DFT results

TM predicts that Co3PtAl4 intermetallic (R3, rhombohedral) (remark: doubtful: it includes the strain energy of another functional's geometry) has an energy of mixing from PtAl and CoAl in the P213 structure of 5.205 meV/atom.